PBEsol run on GeBi2Te4, two-dimensional crystal (remark: doubtful) finished: electron affinity = 4.32 eV
PET-OMAD-S (machine-learned potential) run on Li3PSe2S2 [Fmm2], 1/1 superlattice finished: Debye temperature derived from elastic moduli = 226.0 K
LDA run on Cu-Ni-Mn-In compound CuNiMnIn [P4/mmm], 2/2 superlattice finished: electronic DOS in a window of about ±0.4 eV centered on the Fermi energy = 0.565 states/eV per atom, spin polarization ratio near the Fermi energy = -27.92 %, largest atomic spin magnetic moment = 3.440 μ_B
PBEsol run on Ba2F2IBr [P2_1/m], 2/2 superlattice finished: calculated band-gap energy = 4.02 eV
PET-MAD-S 1.6 (machine-learned potential) run on V2NbCN2 [Amm2] finished: volume per atom = 10.0 Å³/atom
LDA run on hafnium telluride (HfTe2), two-dimensional crystal, two monolayers in the same orientation, tellurium above tellurium finished: calculated band-gap energy = 0.00 eV
HSEsol run on gallium sulfide (GaS), two-dimensional crystal finished: calculated lowest direct band-gap energy E_dir = 3.647 eV
PBE+D3(BJ) run on WSSe, two-dimensional crystal, 2L, θ = 180°, S atop W finished: interlayer binding energy of the bilayer = 0.552 J m-2
PBEsol run on In2AlGaSb2As2 [Pc], 2 + 2 superlattice finished: formation energy from the elements = -0.17 eV atom⁻¹
PBEsol run on ordered Sc0.5In0.5N [P3m1], 1/1 superlattice finished: formation energy from the elements = -0.87 eV atom⁻¹
PBEsol run on rock-salt AgCl finished: maximum phonon frequency at Γ (simulation cell) = 116.1 1/cm
RPBE run on HfTiCN [P-6m2], 2 + 2 superlattice finished: electronic DOS in a window of about ±0.4 eV centered on the Fermi energy = 0.257 states/eV per atom
HSE06@PBE run on AlGaPAs [Pmm2], 1/1 superlattice finished: calculated band-gap energy = 1.89 eV
PBE run on Ta2Nb2C2TeS [Pmm2], 3/3 superlattice (remark: doubtful: the average over energy may be far from the value at the Fermi level itself, and can even change the other way) finished: electronic DOS in a window of about ±0.4 eV centered on the Fermi energy = 0.283 states/eV per atom
LAK run on Bi2Se2Te, sheet, two layers, parallel, Se over Se finished: electron affinity = 4.44 eV
PBEsol run on Ag-Co-Cu-Sn compound Ag4CoCuSn2 [Pm], 2/2 superlattice finished: avg. distance from Cu to its 12 NNs = 2.865 angstrom, avg. distance from Co to its 12 NNs = 2.821 angstrom